| Compound | Symmetry | System | Theory | Remark | Result |
|---|---|---|---|---|---|
| C | Fd-3m | As on C's site next to N on C's site, in its lowest form at each charge | DFT (r2SCAN) | - | lowest principal value of the elastic dipole (positive if it expands the crystal) (charge +1, Fermi level at the valence band top) 24.7 eV; middle principal value of the elastic dipole (positive if it expands the crystal) (charge +1, Fermi level at the valence band top) 29.8 eV; highest principal value of the elastic dipole (positive if it expands the crystal) (charge +1, Fermi level at the valence band top) 52.3 eV |
| alpha-quartz silicon(IV) oxide | - | bromine on the oxygen site (Br_O), q = +1 | DFT (r2SCAN) | such values missed their lab check; the frozen core may make Si's shifts 10 to 20% too large | initial-state Si 2p binding-energy shift from the perfect crystal (one atom 2.3 Å from the defect's centre, the lower in value of 2 sorts there) 1.67 eV; initial-state Si 2p binding-energy shift from the perfect crystal (one atom 2.3 Å from the defect's centre, the higher in value of 2 sorts there) 1.75 eV; initial-state Si 2p binding-energy shift from the perfect crystal (one atom 3.3 Å from the defect's centre) 0.79 eV; initial-state Si 2p binding-energy shift from the perfect crystal (one atom 3.6 Å from the defect's centre) 0.94 eV |